First-principles data

Task: estimate the r²SCAN result for As on Ga's site at the prismatic stacking fault on (11-20) in GaN (P63mc) (with a shift of 1/2[1-101], charge 0).
Answer: Q_Bader(As), site nearest the fault plane 1.33 e, nearest-neighbor distance of As on the site nearest the fault plane 1.963 Å, Bader charge of As far from the fault 1.34 e, dNN(As) far from the fault 1.969 Å and V_rel (far from the fault) 6.7 Å³

Task: estimate the r²SCAN result for Sb on Ga's site in zinc-blende GaAs (F-43m) (charge 0).
Answer: average Bader charge of 4 As atoms 2.7 Å from the defect center -0.66 e, average Bader charge of 3 Ga atoms 3.9 Å from the defect center 0.66 e, average Bader charge of 6 Ga atoms 4.1 Å from the defect center 0.67 e and average Bader charge of 3 Ga atoms 4.2 Å from the defect center 0.67 e